DFT results

crystal  theory  remark  harmonic free energy of adsorption at 10 Pa (200 °C) [eV]  harmonic free energy of adsorption at 10 Pa (300 °C) [eV]  harmonic free energy of adsorption at 10 Pa (400 °C) [eV]
Si(CH3)3(OC(CH3)(CHC(CH3)(O))) adsorbed on the Co(0001) surface  r2SCAN+rVV10//rev-vdW-DF2  the same calculation in rev-vdW-DF2 missed its lab check on binding energies  -0.68  -0.33  0.01
SiHCl3 adsorbed on Si-terminated PtSi(011) (axes b < a < c)  optB88-vdW//rev-vdW-DF2  the same calculation in rev-vdW-DF2 missed its lab check on binding energies  0.70  0.93  1.16
MoOI3/Mo(321)  optB88-vdW//rev-vdW-DF2  the same calculation in rev-vdW-DF2 missed its lab check on binding energies; a pose with a barely broken bond is lower; some starts fell apart, so it may be short-lived  -5.78  -5.47  -5.16
SiClF3 adsorbed on Si-terminated MnP-type RhSi(011) (axes b < a < c)  r2SCAN+rVV10//rev-vdW-DF2  the same calculation in rev-vdW-DF2 missed its lab check on binding energies  0.78  1.01  1.23
CH4 adsorbate on the Co/Si-terminated CoSi2(110) facet  r2SCAN+rVV10//rev-vdW-DF2  the same calculation in rev-vdW-DF2 missed its lab check on binding energies  0.61  0.76  0.91
Mo(N(CH3)2)4 adsorbed on Si-terminated hexagonal MoSi2(10-11)  rev-vdW-DF2  this method missed its lab check on binding energies  -0.51  -0.13  0.26
HBr adsorbed on the (110) facet of Mo5Si3 with Si as the terminating layer  rev-vdW-DF2  this method missed its lab check on binding energies  0.68  0.89  1.10
CH3Cl adsorbed on Si-terminated C49-TiSi2(021) (axes a < c < b)  optB88-vdW//rev-vdW-DF2  the same calculation in rev-vdW-DF2 missed its lab check on binding energies  0.67  0.86  1.05
CH3CH2CHCH2 adsorbed on Ru(0001)  r2SCAN+rVV10//rev-vdW-DF2  the same calculation in rev-vdW-DF2 missed its lab check on binding energies  -0.65  -0.37  -0.09
Si3H8 adsorbed on Si-terminated ZrSi2(021) (axes c < a < b)  optB88-vdW//rev-vdW-DF2  the same calculation in rev-vdW-DF2 missed its lab check on binding energies; a pose with a barely broken bond is lower; some starts fell apart, so it may be short-lived  0.53  0.80  1.08
CH3NC(CH3)NCH2 on Ni-terminated δ-Ni2Si(100), indexed with b < a < c  optB88-vdW//rev-vdW-DF2  the same calculation in rev-vdW-DF2 missed its lab check on binding energies  -1.27  -0.98  -0.69
SiH3Cl adsorbed on Ni/Si-terminated NiSi(010) (axes b < a < c)  r2SCAN+rVV10//rev-vdW-DF2  the same calculation in rev-vdW-DF2 missed its lab check on binding energies; some starts fell apart, so it may be short-lived  0.07  0.32  0.57